Calculated properties

r²SCAN gives Nd3WO6(BO3) [P63] a mass per unit volume of 7.05 g/cm^3 and a ΔE vs. competing phases of -24 meV per atom.

HSE06 gives orthorhombic Sr4GeTe2 [Pbam, no. 55] a calculated smallest direct gap of 1.06 eV and a calculated E_gap with SO coupling of 1.06 eV.

HSE06 predicts that Li2Mg2Nb5Ir5Zn4Ga2 [Imm2] has a calculated Eg of 1.10 eV.

r²SCAN gives tetragonal bismuth(III) arsenate [I41/amd, no. 141] a bulk modulus K of 122 GPa.

r²SCAN gives Y3O2 [P-3m1] a formation enthalpy of -2.53 eV atom⁻¹.

r2SCAN+rVV10 gives hexagonal NaNbSeS [P63mc, no. 186] a mass per unit volume of 4.99 g/cm^3, a ΔE vs. competing phases of 7 meV per atom and a cohesive energy of 4.74 eV atom⁻¹.

PBEsol predicts that orthorhombic Sc2NiGe6 [Cmmm, no. 65] (compare: mixture) has a V_PBEsol of 16.86 Å^3/atom and a PBEsol formation energy of -0.526 eV atom⁻¹.

r²SCAN predicts that Ni2InPb2Bi4 [Pmn21] has a formation enthalpy of 0.02 eV atom⁻¹.

r2SCAN+rVV10 predicts that hexagonal W3TeSe5 [P-62m, no. 189] has an atomic volume of 21.6 Å^3/atom.

the study of adsorption in BEEF-vdW (on RPBE's structures) gives the (110) surface of Ti2CN [P4/nmm] (slab: large) a Bayesian error estimate σ for the adsorption energy of hydrogen (BEEF-vdW) of 0.10 eV.

r²SCAN predicts that cubic magnesium selenide [Pa-3, no. 205] has a formation enthalpy of -1.36 eV atom⁻¹. Measurements on MgSe (phase not stated) find a formation enthalpy of -272.9 kJ/mol.

r²SCAN gives a (111)-oriented orthorhombic Li4Cu2AlSn2BS10 surface [P2221, no. 17] a surface energy of 0.51 J/m2.

r²SCAN gives tetragonal Co2Zn [P43212, no. 96] a bulk modulus K of 161 GPa.

r2SCAN+rVV10 predicts that the (0001) surface of Li3Ca3RhPd2 [P-62m] has a surface energy of 0.92 J/m2.

r²SCAN gives a (11-22)-oriented hexagonal Mg3Mo4N8 surface [P63/mmc, no. 194] an ionization potential of 4.51 eV.

HSE06 predicts that KGdO2 [R-3m] has an atomic volume of 16.7 Å^3/atom.